At the rev-vdW-DF2 level, InScAsCl (space group R3m) (at 4 GPa) (remark: without LO-TO splitting) shows a highest phonon wavenumber at q = 0 (without LO–TO splitting) of 384 cm-1.